Li2NpTe4Tl2 [No. 12], 237Np Mössbauer spectrum | r2SCAN+rVV10 | isomer shift at Np nuclei (NpAl2 standard) 5 mm/s